{"compound": "gaseous BHMe2", "system": "name: dimethylborane", "method": "r2SCAN-D4//ωB97X-D3(BJ)", "remark": "this method's mean absolute error is over its lab check's limit", "vertical ionization energy [eV]": 10.83}